First-principles data

According to r²SCAN+U, ZnCr2VO6 (space group P1) has an absolute value of the nuclear quadrupole coupling constant of vanadium of 11.0 MHz and a position of the highest-frequency peak in the vanadium NQR spectrum of 2.34 MHz.
At the r²SCAN+U level, Mg30TiVO32 (space group P4/mmm) shows an absolute value of the nuclear quadrupole coupling constant of vanadium of 1.67 MHz and a position of the highest-frequency peak in the vanadium NQR spectrum of 0.358 MHz.
According to r²SCAN+rVV10, CsCrP2Se6S (space group C2) has an absolute value of the nuclear quadrupole coupling constant of sulfur of 33.9 MHz and a position of the highest-frequency peak in the sulfur NQR spectrum of 18.1 MHz.
According to r2SCAN meta-GGA, CaLaIn6 (space group P4/mmm) has an absolute value of the nuclear quadrupole coupling constant of lanthanum of 4.21 MHz and a position of the highest-frequency peak in the lanthanum NQR spectrum of 0.902 MHz.
According to r2SCAN meta-GGA, Sc2CoAl3 (space group P63/mmc) has an absolute value of the nuclear quadrupole coupling constant of cobalt of 8.45 MHz, a position of the highest-frequency peak in the cobalt NQR spectrum of 1.81 MHz, an Al-site V_zz of -1.52 ×10²¹ V/m², a η of the EFG at Al of 0.18, an absolute value of the nuclear quadrupole coupling constant of aluminum of 5.40 MHz and a position of the highest-frequency peak in the aluminum NQR spectrum of 1.61 MHz.
According to r2SCAN meta-GGA, Mg2Zn2Ga3 (space group C2/m) has an absolute value of the nuclear quadrupole coupling constant of zinc of 6.68 MHz and a position of the highest-frequency peak in the zinc NQR spectrum of 1.83 MHz.
At the r2SCAN meta-GGA level, BaMgAg (space group P-62m) shows an absolute value of the nuclear quadrupole coupling constant of magnesium of 3.14 MHz and a position of the highest-frequency peak in the magnesium NQR spectrum of 0.844 MHz.
According to r2SCAN meta-GGA, NaAlAs2O7 (space group P21/c) has an absolute value of the nuclear quadrupole coupling constant of aluminum of 2.26 MHz and a position of the highest-frequency peak in the aluminum NQR spectrum of 0.628 MHz.
According to r²SCAN+rVV10, bismuth oxyselenide (space group C2/c) has an absolute value of the nuclear quadrupole coupling constant of oxygen of 3.60 MHz, a position of the highest-frequency peak in the oxygen NQR spectrum of 1.06 MHz, a Se-site V_zz of -8.06 ×10²¹ V/m² and a η of the EFG at Se of 0.25.
According to r²SCAN+rVV10, CsKCl6 (space group P2/m) has an absolute value of the nuclear quadrupole coupling constant of potassium of 1.63 MHz and a position of the highest-frequency peak in the potassium NQR spectrum of 0.823 MHz.
According to r2SCAN meta-GGA, YCoNiGa2 (space group I-4m2) has an absolute value of the nuclear quadrupole coupling constant of gallium of 17.6 MHz and a position of the highest-frequency peak in the gallium NQR spectrum of 8.86 MHz.
At the r2SCAN meta-GGA level, KZn3(CO3)4 (space group R32) shows an absolute value of the nuclear quadrupole coupling constant of zinc of 5.85 MHz and a position of the highest-frequency peak in the zinc NQR spectrum of 1.74 MHz.
At the r2SCAN meta-GGA level, V4MoMn (space group P4/mmm) shows an absolute value of the nuclear quadrupole coupling constant of manganese of 15.9 MHz and a position of the highest-frequency peak in the manganese NQR spectrum of 4.78 MHz.
According to r²SCAN+U, rutile-type chromium dioxide has an absolute value of the nuclear quadrupole coupling constant of oxygen of 1.34 MHz and a position of the highest-frequency peak in the oxygen NQR spectrum of 0.397 MHz.
According to r2SCAN meta-GGA, Rh2GeAs (space group Pmc21) has an absolute value of the nuclear quadrupole coupling constant of arsenic of 62.6 MHz and a position of the highest-frequency peak in the arsenic NQR spectrum of 35.3 MHz.
According to r2SCAN meta-GGA, HfNF (space group P21/c) has an absolute value of the nuclear quadrupole coupling constant of nitrogen of 0.256 MHz, a position of the highest-frequency peak in the nitrogen NQR spectrum of 0.247 MHz, a F-site V_zz of 4.82 ×10²¹ V/m² and a η of the EFG at F of 0.99.